DFT results

HSE06 hybrid DFT run on LiAl2SbO6 in Pmn21 finished: calculated E_gap = 5.5 eV
r2SCAN+rVV10 run on Gd3NCl6 in Cm, no. 8 finished: calculated E_gap = 2.6 eV
DD-r2SCANH with spin-orbit coupling run on RaHfF6 in Fm-3m, no. 225 finished: calculated E_gap = 12.7 eV
HSE06 hybrid DFT run on Cr4FeBe7 in P-3m1 finished: calculated E_gap = 0.0 eV